Within SCAN+rVV10, Sr2TaNbO7 (Amm2) (remark: doubtful: it includes the strain energy of another functional's geometry) is found to have an energy of formation of -3.35 eV per atom.